{"formula": "LaIrSn5", "sg": "P4/mmm", "case": "119Sn Mössbauer spectrum", "xc": "DFT (r2SCAN)", "average isomer shift relative to CaSnO₃ or SnO₂ [mm/s]": 2.27}
{"formula": "K-Sn compound KSn₂", "sg": "P6₃/mmc, no. 194", "case": "119Sn nuclear gamma resonance (NGR) spectrum", "xc": "DFT (r2SCAN)", "average isomer shift relative to CaSnO₃ or SnO₂ [mm/s]": 2.55}